Calculated properties

compound & case & theory & remark & segregation energy from the sixth atomic layer to the second atomic layer (a fourfold site) (negative if favourable) [eV] & segregation energy from the sixth atomic layer to the second atomic layer (a threefold site) (negative if favourable) [eV] & ΔE_seg (L6 → L4), <0 favourable [eV] \\
\hline
clean GaAs(001)-β2(2×4) & neutral Be atom on Ga's site, 2.55 nm² cell & RPBE//r2SCAN+rVV10 & r2SCAN+rVV10 missed its lab check; a carrier lies partly on the slab's underside; may include the trapping of the dopant's carrier & 0.55 & 0.24 & 0.10 \\